{"formula": "SiH(GeH3)(OH)-H + CH3CO3H reaction in water (Si-H bond oxidation, SiGe cluster model)", "case": "3 further explicit waters, etchant at 1 mol/L, multistep oxidation", "xc": "r²SCAN-D4/SMD//B3LYP-D4", "remark": "this method missed its lab check", "ΔG‡(25 °C, largest rise from reactants or any earlier minimum) [kJ/mol]": 55.7, "log10 of the reaction rate per bond in 1/s from the Eyring equation at 25 °C with 1 M etchant": 3.0}